Calculated properties

According to PBEsol, TaTeS3 (Ama2, orthorhombic) has a formation energy per atom of -0.6 eV atom⁻¹.

At the SOGGA level, AgIn3Sb2Se2 (P-4m2, tetragonal) shows a formation energy per atom of -0.1 eV atom⁻¹.